Calculated properties

| Compound | System | Functional | Remark | Result |
|---|---|---|---|---|
| Pca2₁ Hf₀.₅Zr₀.₅O₂ with 12.5% Ti on the cation sites | epitaxial constraint: polar phase (001), biaxial strain -2%, orientation of lowest energy for this phase, 1 SQS, Hf₁₄Zr₁₄Ti₄O₆₄ | r2SCAN+rVV10 | - | effective coordination number of Ti 5.9; mean interatomic distance from Ti to its bonded neighbors 2.004 Å; effective coordination number of Hf 6.7; mean interatomic distance from Hf to its bonded neighbors 2.126 Å; effective coordination number of Zr 6.7; mean interatomic distance from Zr to its bonded neighbors 2.140 Å |
| perovskite BaTiO₃ supercell of 8 formula units with 1 Ti replaced by Sc and 1 H added interstitially | most stable configuration found, fully relaxed cell, P1 symmetry | r2SCAN+rVV10 | not checked against measurements | effective coordination number of Ti 5; greatest distance of any Ti atom from its ideal site 0.24 Å; ⟨Sc–X⟩ bond length 2.121 Å; minimum Sc bond distance d_min 2.097 Å; effective coordination number of Sc 6; greatest distance of any Sc atom from its ideal site 0.07 Å |